Relaxed structures from a DFT study of Cl on C's site next to P on C's site in SiC (P63mc); 4H polytype

They can include metastable forms, forms that only their symmetry keeps from distorting, and reference structures, such as a clean host or a free molecule. Many lattices were held, and may come from another functional. Learned potentials proposed many of the starting structures, and made any amorphous part.

A supercell with the defect (46 C, 1 Cl, 1 P and 48 Si atoms), relaxed in r2SCAN:
96
Lattice="9.2337 5.3311 0 -9.2337 5.3311 0 0 5.3311 10.0772" pbc="T T T"
Si 1.541 2.667 0.017
Si 4.571 2.682 0.049
Si -6.129 5.326 0.009
Si -3.089 5.367 0.006
Si 0.017 5.361 0.009
Si -1.528 7.977 0.029
Si 1.573 7.973 -0.001
Si 4.604 8.015 0.029
Si -1.531 2.967 0.099
Si 3.072 5.29 0.061
Si 0.263 10.517 0.11
Si 5.573 4.993 0.245
C -1.535 2.673 1.898
C 1.539 2.662 1.898
C -6.161 5.327 1.889
C -3.08 5.335 1.891
C 0.004 5.341 1.886
C 3.031 5.344 1.933
C 6.168 5.343 1.949
C -4.645 7.96 1.915
C -1.531 7.998 1.897
C 1.554 8.001 1.873
C 4.618 7.995 1.897
C 0.025 10.652 1.914
Si 0.01 1.777 2.527
Si -4.629 4.439 2.508
Si 1.531 4.445 2.541
Si 4.584 4.429 2.485
Si -1.526 4.458 2.505
Si -6.16 7.09 2.543
Si -3.093 7.123 2.5
Si 0.026 7.118 2.511
Si 3.07 7.102 2.534
Si 6.156 7.108 2.53
Si -1.536 9.779 2.528
Si 1.566 9.755 2.542
C -1.517 4.407 4.365
C 1.535 4.433 4.411
C -6.166 7.105 4.43
C -3.099 7.149 4.362
C 0.057 7.136 4.366
C 3.087 7.109 4.421
C 6.157 7.107 4.418
C -4.627 9.77 4.41
C -1.531 9.777 4.4
C 1.55 9.774 4.424
C 4.601 9.764 4.377
C 0.001 12.433 4.412
Si -3.048 5.355 4.838
Si 3.074 5.327 5.028
Si -0.016 5.362 5.011
Si -7.702 8.002 5.042
Si -4.628 8.01 5.022
Si -1.521 7.965 5.005
Si 1.555 7.999 5.03
Si 4.623 7.994 5.032
Si 7.697 7.986 5.024
Si -3.082 10.65 5.025
Si 0 10.656 5.031
Si 3.082 10.669 5.039
Si -1.329 6.346 6.801
C 0.135 5.287 6.921
C 4.589 7.95 6.927
C -4.638 8.043 6.925
C 1.538 7.996 6.926
C -1.507 8.143 6.919
C -6.149 10.664 6.92
C -3.08 10.667 6.923
C 0.009 10.672 6.919
C 3.028 10.66 6.929
C -1.507 13.285 6.924
C 1.541 13.326 6.933
P 6.103 10.626 6.982
Si 1.582 6.221 7.555
Si -6.176 8.919 7.554
Si -3.075 8.907 7.556
Si 0.025 8.927 7.557
Si 3.069 8.882 7.568
Si -4.63 11.519 7.554
Si -1.524 11.514 7.553
Si 1.509 11.557 7.559
Si 0.016 14.215 7.559
Si 6.154 8.619 7.653
Si 4.392 11.684 7.651
C -6.155 8.896 9.45
C 3.041 8.868 9.441
Cl -1.533 6.222 9.475
C 1.571 6.227 9.457
C 6.165 8.781 9.483
C -3.097 8.904 9.457
C 0.027 8.916 9.458
C -1.536 11.547 9.454
C 1.538 11.548 9.451
C -4.629 11.551 9.454
C 4.535 11.611 9.485
C 0.006 14.196 9.458

A supercell with the defect (46 C, 1 Cl, 1 P and 48 Si atoms), relaxed in HSE06:
96
Lattice="9.2337 5.3311 0 -9.2337 5.3311 0 0 5.3311 10.0772" pbc="T T T"
Si 1.542 2.667 0.017
Si 4.571 2.678 0.048
Si -6.129 5.326 0.008
Si -3.09 5.367 0.006
Si 0.017 5.361 0.009
Si -1.529 7.976 0.03
Si 4.603 8.016 0.029
Si -1.531 2.966 0.099
Si 3.07 5.292 0.06
Si 0.264 10.517 0.11
Si 5.574 4.993 0.244
C -1.535 2.674 1.898
C 1.539 2.662 1.898
C -6.161 5.328 1.888
C -3.079 5.335 1.892
C 0.005 5.341 1.886
C 3.033 5.344 1.933
C 6.167 5.342 1.95
C -4.644 7.961 1.915
C -1.53 7.998 1.898
C 1.554 8.001 1.873
C 4.618 7.996 1.897
C 0.025 10.652 1.915
Si 0.011 1.778 2.527
Si -4.629 4.439 2.507
Si 1.532 4.445 2.54
Si 4.584 4.429 2.488
Si -1.525 4.458 2.507
Si -6.159 7.091 2.543
Si -3.093 7.124 2.5
Si 0.026 7.118 2.511
Si 3.071 7.102 2.534
Si 6.156 7.108 2.53
Si -1.536 9.78 2.527
Si 1.566 9.755 2.543
C -1.516 4.408 4.367
C 1.536 4.432 4.41
C -6.166 7.104 4.43
C -3.098 7.15 4.363
C 0.056 7.135 4.368
C 3.087 7.109 4.421
C 6.157 7.107 4.418
C -4.627 9.77 4.412
C -1.531 9.779 4.398
C 1.55 9.774 4.424
C 4.601 9.763 4.376
C 0.002 12.433 4.412
Si -3.049 5.355 4.835
Si 3.074 5.327 5.028
Si -0.012 5.36 5.01
Si -7.701 8.001 5.042
Si -4.628 8.009 5.022
Si -1.521 7.969 5.004
Si 1.554 7.998 5.031
Si 4.623 7.994 5.032
Si 7.697 7.986 5.025
Si -3.082 10.65 5.024
Si 0 10.656 5.03
Si 3.082 10.668 5.038
Si -1.33 6.346 6.802
C 0.136 5.286 6.918
C 4.589 7.949 6.927
C -4.638 8.044 6.926
C 1.539 7.997 6.926
C -1.508 8.144 6.917
C -6.15 10.664 6.919
C -3.08 10.667 6.923
C 0.009 10.672 6.918
C 3.027 10.66 6.929
C -1.507 13.284 6.924
C 1.541 13.325 6.933
P 6.1 10.624 6.982
Si 1.581 6.221 7.554
Si -6.176 8.92 7.554
Si -3.076 8.907 7.556
Si 0.026 8.928 7.556
Si 3.069 8.882 7.568
Si -4.631 11.518 7.554
Si -1.524 11.513 7.553
Si 1.508 11.557 7.558
Si 0.016 14.215 7.559
Si 6.154 8.615 7.654
Si 4.388 11.686 7.653
C -6.156 8.896 9.449
C 3.043 8.87 9.442
Cl -1.529 6.224 9.476
C 1.571 6.227 9.456
C 6.164 8.78 9.485
C -3.096 8.904 9.457
C 0.028 8.916 9.458
C -4.629 11.55 9.454
C -1.536 11.546 9.454
C 1.537 11.548 9.451
C 4.534 11.611 9.486
C 0.006 14.196 9.458
Si 1.573 13.304 10.076

A supercell with the defect (46 C, 1 Cl, 1 P and 48 Si atoms), relaxed in PBEsol:
96
Lattice="9.2337 5.3311 0 -9.2337 5.3311 0 0 5.3311 10.0772" pbc="T T T"
Si 1.544 2.67 0.018
Si -6.138 5.319 0.01
Si 3.038 5.308 0.048
Si -3.086 5.357 0.013
Si 0.007 5.356 0.013
Si -4.663 7.979 0.037
Si -1.528 7.971 0.034
Si 1.566 7.983 0.001
Si 4.599 8.018 0.032
Si -1.53 3.028 0.12
Si 0.29 10.5 0.122
Si 5.681 5.05 0.192
C -1.539 2.666 1.909
C 1.537 2.661 1.898
C -6.16 5.332 1.889
C -3.085 5.338 1.898
C 0.011 5.343 1.89
C 3.051 5.335 1.919
C 6.15 5.333 1.939
C -4.643 7.98 1.904
C -1.53 7.997 1.902
C 1.552 7.997 1.875
C 4.617 7.995 1.899
C 0.018 10.654 1.919
Si 0.004 1.774 2.527
Si -4.631 4.441 2.507
Si 1.536 4.443 2.533
Si 4.585 4.429 2.517
Si -1.526 4.458 2.496
Si -6.16 7.093 2.541
Si -3.094 7.124 2.498
Si 0.027 7.115 2.519
Si 3.071 7.1 2.53
Si 6.156 7.108 2.532
Si -1.535 9.782 2.525
Si 1.563 9.756 2.535
C -1.511 4.41 4.369
C 1.544 4.43 4.406
C -6.162 7.102 4.428
C -3.096 7.149 4.366
C 0.048 7.131 4.382
C 3.085 7.105 4.418
C 6.156 7.104 4.418
C -4.624 9.768 4.418
C -1.531 9.782 4.397
C 1.55 9.771 4.421
C 4.6 9.758 4.378
C 0.004 12.434 4.411
Si -3.052 5.35 4.828
Si 3.074 5.328 5.031
Si -0.001 5.351 5.006
Si -7.7 7.998 5.04
Si -4.627 8.002 5.027
Si -1.525 7.981 5.004
Si 1.555 7.998 5.032
Si 4.621 7.99 5.032
Si 7.698 7.986 5.022
Si -3.079 10.653 5.03
Si 0.003 10.658 5.029
Si 3.081 10.666 5.038
Si -1.331 6.347 6.829
C 0.135 5.284 6.914
C 4.584 7.946 6.926
C -4.639 8.043 6.927
C 1.542 7.998 6.927
C -1.508 8.147 6.917
C -6.151 10.661 6.918
C -3.081 10.665 6.923
C 0.007 10.671 6.915
C 3.025 10.657 6.928
C -1.508 13.281 6.921
C 1.54 13.326 6.93
P 6.097 10.617 6.981
Si 1.582 6.223 7.553
Si -6.181 8.917 7.555
Si -3.079 8.906 7.559
Si 0.031 8.929 7.558
Si 3.074 8.886 7.57
Si -4.632 11.514 7.552
Si -1.526 11.51 7.554
Si 1.504 11.558 7.553
Si 0.011 14.213 7.557
Si 6.151 8.605 7.654
Si 4.383 11.684 7.651
C 1.572 6.236 9.45
C -6.157 8.892 9.447
C 1.528 11.556 9.448
Cl -1.55 6.226 9.478
C 6.153 8.782 9.495
C -3.112 8.902 9.453
C 0.042 8.917 9.451
C 3.059 8.881 9.452
C -4.631 11.545 9.452
C -1.541 11.547 9.453
C 4.532 11.596 9.497
C -0.003 14.189 9.452

A supercell with the defect (46 C, 1 Cl, 1 P and 48 Si atoms), relaxed in RPBE:
96
Lattice="9.2337 5.3311 0 -9.2337 5.3311 0 0 5.3311 10.0772" pbc="T T T"
Si 1.543 2.669 0.018
Si -6.136 5.322 0.01
Si -3.087 5.36 0.01
Si 0.01 5.356 0.011
Si -4.662 7.99 0.041
Si -1.527 7.972 0.033
Si 1.568 7.98 -0.001
Si 4.6 8.019 0.032
Si -1.531 3.003 0.11
Si 3.049 5.303 0.053
Si 0.282 10.505 0.117
Si 5.629 5.023 0.216
C -1.537 2.667 1.905
C 1.538 2.662 1.898
C -6.16 5.331 1.889
C -3.083 5.337 1.896
C 0.009 5.342 1.888
C 3.044 5.339 1.925
C 6.159 5.338 1.944
C -4.643 7.973 1.909
C -1.529 7.997 1.901
C 1.553 7.998 1.874
C 4.618 7.995 1.9
C 0.02 10.654 1.918
Si 0.006 1.775 2.527
Si -4.63 4.442 2.508
Si 1.534 4.444 2.537
Si 4.586 4.43 2.506
Si -1.526 4.457 2.499
Si -6.16 7.092 2.543
Si -3.093 7.124 2.499
Si 0.027 7.116 2.516
Si 3.071 7.102 2.532
Si 6.156 7.109 2.533
Si -1.534 9.781 2.527
Si 1.564 9.755 2.537
C -1.512 4.408 4.367
C 1.54 4.432 4.408
C -6.164 7.104 4.429
C 0.052 7.134 4.376
C 3.087 7.107 4.419
C 6.157 7.106 4.419
C -3.097 7.151 4.365
C -4.625 9.77 4.414
C -1.531 9.78 4.399
C 1.55 9.773 4.421
C 4.601 9.761 4.379
C 0.003 12.434 4.412
Si -3.048 5.353 4.834
Si 3.074 5.328 5.029
Si -0.006 5.355 5.008
Si -7.701 8 5.041
Si -4.627 8.005 5.024
Si -1.523 7.975 5.004
Si 1.555 7.999 5.031
Si 4.622 7.993 5.032
Si 7.698 7.986 5.022
Si -3.08 10.652 5.028
Si 0.002 10.657 5.029
Si 3.082 10.667 5.037
Si -1.332 6.346 6.816
C 0.136 5.284 6.918
C 4.585 7.948 6.926
C -4.638 8.044 6.925
C 1.541 7.998 6.926
C -1.509 8.147 6.919
C -6.15 10.663 6.918
C -3.081 10.666 6.923
C 0.008 10.672 6.916
C 3.025 10.658 6.927
C -1.506 13.283 6.921
C 1.541 13.325 6.931
P 6.097 10.618 6.985
Si 1.582 6.223 7.554
Si -6.179 8.918 7.554
Si -3.079 8.907 7.558
Si 0.029 8.929 7.557
Si 3.072 8.885 7.569
Si -4.631 11.516 7.553
Si -1.526 11.511 7.554
Si 1.506 11.558 7.555
Si 0.013 14.213 7.558
Si 6.153 8.608 7.654
Si 4.384 11.686 7.651
C -6.157 8.894 9.447
C 3.053 8.877 9.447
C 1.531 11.552 9.449
Cl -1.546 6.221 9.472
C 1.572 6.235 9.451
C 6.16 8.781 9.491
C -3.108 8.902 9.453
C 0.038 8.915 9.452
C -4.63 11.547 9.453
C -1.539 11.546 9.452
C 4.533 11.604 9.493
C -0.001 14.19 9.453
